Calculated properties

Within MACE-MPA-0 (machine-learned potential), cubic ScZrZn2 (No. 225) is found to have a longitudinal speed of sound in a polycrystal of 4.779 km/s, a transverse speed of sound in a polycrystal of 2.738 km/s and an elastic Debye temperature of 342.7 K. orthorhombic TiNbGe (No. 46) was studied in GGA-PBEsol, where its longitudinal speed of sound in a polycrystal equals 6.520 km/s, its transverse speed of sound in a polycrystal equals 3.833 km/s and its elastic Debye temperature equals 500.1 K. Pd9Mg2Zn (P-3m1) was studied in GGA-PBEsol, where its longitudinal speed of sound in a polycrystal equals 4.676 km/s, its transverse speed of sound in a polycrystal equals 2.103 km/s and its elastic Debye temperature equals 288.6 K. cubic Rh2AgSn (No. 225) was studied in PET-MAD-S 1.6 (machine-learned potential), where its longitudinal speed of sound in a polycrystal equals 4.130 km/s, its transverse speed of sound in a polycrystal equals 1.844 km/s and its elastic Debye temperature equals 245.6 K. orthorhombic ordered In0.8Al0.2P (No. 44) was studied in GGA-PBEsol, where its longitudinal speed of sound in a polycrystal equals 5.155 km/s, its transverse speed of sound in a polycrystal equals 2.808 km/s and its elastic Debye temperature equals 322.0 K. Within GGA-PBEsol, Rh2InSn3 (Fmm2) is found to have a longitudinal speed of sound in a polycrystal of 4.535 km/s, a transverse speed of sound in a polycrystal of 2.399 km/s and an elastic Debye temperature of 297.6 K. Within r²SCAN, monoclinic ordered Ba0.2Sr0.2Ca0.6Te (No. 8) is found to have a longitudinal speed of sound in a polycrystal of 3.819 km/s, a transverse speed of sound in a polycrystal of 2.235 km/s and an elastic Debye temperature of 223.9 K. Within GGA-PBEsol, triclinic Sc4La3BiO12 (No. 1) is found to have a longitudinal speed of sound in a polycrystal of 5.987 km/s, a transverse speed of sound in a polycrystal of 3.357 km/s and an elastic Debye temperature of 470.7 K.